Simulation summary

Calculations on WMoCr in P3m1 with DFT (r2SCAN) yield an interband contribution to ε2 at 3 eV of 26 and an interband contribution to ε2 at 5 eV of 20.
Calculations on Mg4Pt in Pbam with DFT (r2SCAN) yield an interband contribution to ε2 at 3 eV of 5.1 and an interband contribution to ε2 at 5 eV of 3.0.
Calculations on SrAu4Ga2Al in R-3m with DFT (r2SCAN) yield an interband contribution to ε2 at 0.5 eV of 50, an interband contribution to ε2 at 0.75 eV of 66, an interband contribution to ε2 at 1 eV of 55, an interband contribution to ε2 at 1.25 eV of 30, an interband contribution to ε2 at 1.5 eV of 23 and an interband contribution to ε2 at 2 eV of 22.
Calculations on SnBi2Te in P4/nmm with r2SCAN+rVV10 yield an interband contribution to ε2 at 3 eV of 7.9 and an interband contribution to ε2 at 5 eV of 1.7.
Calculations on BaPd4As2 in Cmmm with DFT (r2SCAN) yield an interband contribution to ε2 at 0.5 eV of 29, an interband contribution to ε2 at 0.75 eV of 23, an interband contribution to ε2 at 1 eV of 19, an interband contribution to ε2 at 1.25 eV of 15, an interband contribution to ε2 at 1.5 eV of 13 and an interband contribution to ε2 at 2 eV of 12.
Calculations on LiY4ZnAl2 in R-3m with DFT (r2SCAN) yield an interband contribution to ε2 at 0.5 eV of 23, an interband contribution to ε2 at 0.75 eV of 46, an interband contribution to ε2 at 1 eV of 20, an interband contribution to ε2 at 1.25 eV of 20, an interband contribution to ε2 at 1.5 eV of 20 and an interband contribution to ε2 at 2 eV of 21.
With DFT (r2SCAN), we obtain for Pd5ZnSb in P4/mmm an interband contribution to ε2 at 0.5 eV of 15, an interband contribution to ε2 at 0.75 eV of 21, an interband contribution to ε2 at 1 eV of 31, an interband contribution to ε2 at 1.25 eV of 44, an interband contribution to ε2 at 1.5 eV of 35 and an interband contribution to ε2 at 2 eV of 25.
Calculations on PdTe in Fm-3m with DFT (r2SCAN) yield an interband contribution to ε2 at 3 eV of 6.7 and an interband contribution to ε2 at 5 eV of 5.5.
Calculations on Zn5Ga in Cmmm with DFT (r2SCAN) yield an interband contribution to ε2 at 0.5 eV of 132, an interband contribution to ε2 at 0.75 eV of 54, an interband contribution to ε2 at 1 eV of 20, an interband contribution to ε2 at 1.25 eV of 11, an interband contribution to ε2 at 1.5 eV of 6.9 and an interband contribution to ε2 at 2 eV of 6.3.
Calculations on Pd3Ag2Au6 in C2/m with DFT (r2SCAN) yield an interband contribution to ε2 at 3 eV of 10 and an interband contribution to ε2 at 5 eV of 4.8.
With DFT (r2SCAN), we obtain for Ta6W5Ge in Immm an interband contribution to ε2 at 0.5 eV of 62, an interband contribution to ε2 at 0.75 eV of 48, an interband contribution to ε2 at 1 eV of 36, an interband contribution to ε2 at 1.25 eV of 37, an interband contribution to ε2 at 1.5 eV of 35 and an interband contribution to ε2 at 2 eV of 29.
With DFT (r2SCAN), we obtain for PdPtAl3 in P3m1 an interband contribution to ε2 at 0.5 eV of 18, an interband contribution to ε2 at 0.75 eV of 14, an interband contribution to ε2 at 1 eV of 14, an interband contribution to ε2 at 1.25 eV of 11, an interband contribution to ε2 at 1.5 eV of 9.8 and an interband contribution to ε2 at 2 eV of 16.
Calculations on Ca2PtGe2Si in Fmmm with DFT (r2SCAN) yield an interband contribution to ε2 at 0.5 eV of 37, an interband contribution to ε2 at 0.75 eV of 30, an interband contribution to ε2 at 1 eV of 17, an interband contribution to ε2 at 1.25 eV of 8.6, an interband contribution to ε2 at 1.5 eV of 7.9 and an interband contribution to ε2 at 2 eV of 12.
Calculations on CuAu12Al6 in R-3 with DFT (r2SCAN) yield an interband contribution to ε2 at 3 eV of 8.7 and an interband contribution to ε2 at 5 eV of 5.1.
With DFT (r2SCAN), we obtain for Ba2Ru3B5 in C2 an interband contribution to ε2 at 3 eV of 12 and an interband contribution to ε2 at 5 eV of 8.8.
With DFT (r2SCAN), we obtain for CeZn5 in P6/mmm an interband contribution to ε2 at 0.5 eV of 73, an interband contribution to ε2 at 0.75 eV of 43, an interband contribution to ε2 at 1 eV of 34, an interband contribution to ε2 at 1.25 eV of 33, an interband contribution to ε2 at 1.5 eV of 31 and an interband contribution to ε2 at 2 eV of 24.
With DFT (r2SCAN), we obtain for Sr3CaAu6Sn4 in R-3m an interband contribution to ε2 at 3 eV of 7.7 and an interband contribution to ε2 at 5 eV of 6.5.
Calculations on LaNi4Si4 in I4/m with DFT (r2SCAN) yield an interband contribution to ε2 at 3 eV of 15 and an interband contribution to ε2 at 5 eV of 11.
With DFT (r2SCAN), we obtain for EuPd3B in Pm-3m an interband contribution to ε2 at 0.5 eV of 81, an interband contribution to ε2 at 0.75 eV of 33, an interband contribution to ε2 at 1 eV of 20, an interband contribution to ε2 at 1.25 eV of 14, an interband contribution to ε2 at 1.5 eV of 11 and an interband contribution to ε2 at 2 eV of 18.
With DFT (r2SCAN), we obtain for LaYGe in I4/mmm an interband contribution to ε2 at 3 eV of 11 and an interband contribution to ε2 at 5 eV of 11.
With DFT (r2SCAN), we obtain for Ti3TaMo8 in Immm an interband contribution to ε2 at 3 eV of 21 and an interband contribution to ε2 at 5 eV of 17.
Calculations on CaSc3S4 in Cmmm with DFT (r2SCAN) yield an interband contribution to ε2 at 3 eV of 0.68 and an interband contribution to ε2 at 5 eV of 5.5.
With DFT (r2SCAN), we obtain for TiTaMn4 in F-43m an interband contribution to ε2 at 0.5 eV of 79, an interband contribution to ε2 at 0.75 eV of 58, an interband contribution to ε2 at 1 eV of 47, an interband contribution to ε2 at 1.25 eV of 41, an interband contribution to ε2 at 1.5 eV of 38 and an interband contribution to ε2 at 2 eV of 31.
With DFT (r2SCAN), we obtain for La3Pt4 in R-3 an interband contribution to ε2 at 0.5 eV of 59, an interband contribution to ε2 at 0.75 eV of 36, an interband contribution to ε2 at 1 eV of 30, an interband contribution to ε2 at 1.25 eV of 25, an interband contribution to ε2 at 1.5 eV of 22 and an interband contribution to ε2 at 2 eV of 21.
With r2SCAN+rVV10, we obtain for Pd3RhTe8 in C2/m an interband contribution to ε2 at 3 eV of 8.4 and an interband contribution to ε2 at 5 eV of 3.6.
With DFT (r2SCAN), we obtain for CePd2P2 in I4/mmm an interband contribution to ε2 at 3 eV of 10 and an interband contribution to ε2 at 5 eV of 7.8.
With DFT (r2SCAN), we obtain for SrNiZn3 in Cmcm an interband contribution to ε2 at 0.5 eV of 64, an interband contribution to ε2 at 0.75 eV of 54, an interband contribution to ε2 at 1 eV of 37, an interband contribution to ε2 at 1.25 eV of 29, an interband contribution to ε2 at 1.5 eV of 20 and an interband contribution to ε2 at 2 eV of 16.
Calculations on CaYAu2In4 in Amm2 with DFT (r2SCAN) yield an interband contribution to ε2 at 0.5 eV of 38, an interband contribution to ε2 at 0.75 eV of 23, an interband contribution to ε2 at 1 eV of 35, an interband contribution to ε2 at 1.25 eV of 36, an interband contribution to ε2 at 1.5 eV of 35 and an interband contribution to ε2 at 2 eV of 27.
With DFT (r2SCAN), we obtain for MgTi2Ir2CuAl2 in P-4m2 an interband contribution to ε2 at 0.5 eV of 14, an interband contribution to ε2 at 0.75 eV of 5.0, an interband contribution to ε2 at 1 eV of 3.6, an interband contribution to ε2 at 1.25 eV of 6.0, an interband contribution to ε2 at 1.5 eV of 15 and an interband contribution to ε2 at 2 eV of 27.
With DFT (r2SCAN), we obtain for Ca2AgZn5 in Cmcm an interband contribution to ε2 at 3 eV of 4.7 and an interband contribution to ε2 at 5 eV of 3.9.
Calculations on Sr2MgIn3Sn4 in P-4m2 with DFT (r2SCAN) yield an interband contribution to ε2 at 3 eV of 17 and an interband contribution to ε2 at 5 eV of 3.9.
Calculations on Ca2NiIr3 in R-3m with DFT (r2SCAN) yield an interband contribution to ε2 at 3 eV of 11 and an interband contribution to ε2 at 5 eV of 5.5.